Calculated properties

WTaMoRu (P4mm), at the lattice parameters of TiTaMoRu / r2SCAN meta-GGA / intrinsic resistivity at 300 K: 42.1 uOhm cm
VMo (Cmm2), on the lattice of NbMo / DFT (PBEsol) / intrinsic resistivity at 300 K: 17.7 uOhm cm
Sc2Ru3Ni (R-3m) / r2SCAN meta-GGA / intrinsic resistivity at 300 K: 36.8 uOhm cm
W2NbRu2Cu (P4mm) / DFT (PBEsol) / intrinsic resistivity at 300 K: 31.9 uOhm cm
HfRhPdZn (I-4m2), on the lattice of HfRhNiZn / DFT (PBEsol) / intrinsic resistivity at 300 K: 8.9 uOhm cm
NbRh4Al5 (P4/mmm), at the lattice parameters of NbNi4Al5 / r2SCAN meta-GGA / intrinsic resistivity at 300 K: 8.6 uOhm cm
TiW2MoSi8 (Pmmm) / r2SCAN meta-GGA / intrinsic resistivity at 300 K: 18.5 uOhm cm
SrZnCuGe2 (I-4m2) / DFT (PBEsol) / intrinsic resistivity at 300 K: 16.5 uOhm cm
Y3Au2CuAl3 (P-62m) / r2SCAN meta-GGA / intrinsic resistivity at 300 K: 25.8 uOhm cm
LaHfPd2Ga2 (P-3m1) / DFT (PBEsol) / intrinsic resistivity at 300 K: 78.4 uOhm cm
ZrVWSi6 (Fmm2) / DFT (PBEsol) / intrinsic resistivity at 300 K: 23.6 uOhm cm
Ti2InN (R-3m) / DFT (PBEsol) / intrinsic resistivity at 300 K: 48.7 uOhm cm
Hf4Mo (R-3m) / DFT (PBEsol) / intrinsic resistivity at 300 K: 46.7 uOhm cm
SrAl (I4/mmm) / DFT (PBEsol) / intrinsic resistivity at 300 K: 79.8 uOhm cm
Sc2SbS (R-3m) / r2SCAN meta-GGA / intrinsic resistivity at 300 K: 40.3 uOhm cm
Ti2ZnN MAX phase / r2SCAN meta-GGA / intrinsic resistivity at 300 K: 35.2 uOhm cm
NbSiC2 (P63mc) / DFT (PBEsol) / intrinsic resistivity at 300 K: 42.7 uOhm cm
VNb5N3 (Cm) / r2SCAN meta-GGA / intrinsic resistivity at 300 K: 37.0 uOhm cm
TiMoSi4 (P4/mmm) / DFT (PBEsol) / intrinsic resistivity at 300 K: 20.8 uOhm cm
BaPdTe2 (I-4m2) / DFT (PBEsol) / intrinsic resistivity at 300 K: 97.4 uOhm cm
Mo3IrAgAl3 (P3m1) / r2SCAN meta-GGA / intrinsic resistivity at 300 K: 71.5 uOhm cm
MgNiIn (I4mm) / DFT (PBEsol) / intrinsic resistivity at 300 K: 14.3 uOhm cm
ScLiZnAl (F-43m) / r2SCAN meta-GGA / intrinsic resistivity at 300 K: 19.2 uOhm cm
Hf2Sn (I4/mcm) / r2SCAN meta-GGA / intrinsic resistivity at 300 K: 40.1 uOhm cm
TaW2CN2 (Amm2) / DFT (PBEsol) / intrinsic resistivity at 300 K: 31.2 uOhm cm
Zr2InC (R-3m) / DFT (PBEsol) / intrinsic resistivity at 300 K: 15.7 uOhm cm
Hf3N (R-3c) / DFT (PBEsol) / intrinsic resistivity at 300 K: 59.9 uOhm cm
Mg2Hf4CN (P-3m1) / r2SCAN meta-GGA / intrinsic resistivity at 300 K: 23.1 uOhm cm
NbPtZn (P-6m2) / DFT (PBEsol) / intrinsic resistivity at 300 K: 15.5 uOhm cm
LaPtIrP2 (I-4m2) / DFT (PBEsol) / intrinsic resistivity at 300 K: 95.7 uOhm cm
NbRuMo2 (Imm2) / r2SCAN meta-GGA / intrinsic resistivity at 300 K: 29.4 uOhm cm
BaSrCu2Si2 (P-3m1) / r2SCAN meta-GGA / intrinsic resistivity at 300 K: 28.6 uOhm cm